Simulation summary

Hg$_{2}$Li$_{2}$TeO$_{6}$ (space group C2/m, No. 12)
functional: r2SCAN
electron density-of-states effective mass: 0.70 m0
effective density of states at the conduction band edge at 300 K: 1.5e+19 cm^-3
energy separation to the next conduction band: 2.88 eV
effective mass of holes: 3.1 m0
m$_{h}$* (DOS): 6.8 m0
effective density of states for holes at T = 300 K: 4.5e+20 cm^-3

Tl$_{2}$K$_{2}$S$_{3}$ (space group C2/m, No. 12)
functional: r2SCAN+rVV10
NN Tl–S separation: 2.66 Å
NN K–S separation: 3.14 Å

Sn$_{2}$GaBa$_{3}$O$_{9}$ (space group P$\bar{3}$m1, No. 164)
functional: r2SCAN
Sn 5s PDOS per atom integrated over occupied states: 0.6
band center ε_5s − E$_{F}$ of occupied Sn states: -6.54 eV
Sn 5p PDOS per atom integrated over occupied states: 0.9
band center ε_5p − E$_{F}$ of occupied Sn states: -3.78 eV
O 2p PDOS per atom integrated over occupied states: 5.1
band center ε_2p − E$_{F}$ of occupied O states: -1.63 eV

PbSnAt4 (space group P2/m)
functional: r2SCAN+rVV10
computed band gap: 1.50 eV